Computed values

Crystal  Symmetry  Case  Theory  Isomeric shift of the ⁵⁷Fe Mössbauer line [mm/s]
KFeC$_3$N$_3$  R$\bar{3}$m, #166  element: Fe  r²SCAN, calibrated  0.10
zinc manganese iron oxide ZnMn$_4$Fe$_2$O$_7$  C2/m, #12  element: Fe  r²SCAN, calibrated  1.05
barium iron oxide BaFeO$_3$  R3m, #160  element: Fe  r²SCAN, calibrated  0.12